alpha-PbO2-type H2Mg, initially orthorhombic Pca2_1 by r2SCAN → arithmetic mean of the Voigt and Reuss shear moduli 37.05 GPa, Young's modulus E in the Hill approximation 89.77 GPa, energy relative to the rutile phase 2.14 meV atom⁻¹, isotropic Poisson ratio (VRH) 0.212, polycrystalline longitudinal sound velocity 8.254 km/s
HfSeTe (space group No. 164) by rVV10 → theoretical bandgap 0.00 eV
K2O4RbRe (space group No. 82), +1.6% (001) biaxial strain by LC-ωPBE → theoretical bandgap 9.20 eV
Sc6InN7 (space group Immm) by PBEsol (remark: without LO-TO splitting) → highest optical phonon frequency at Γ 637 cm-1